Calculated properties

CdRu₂Hf (space group P4/mmm, tetragonal); PET-OMat-S (machine-learned potential); heat of formation -0.16 eV/atom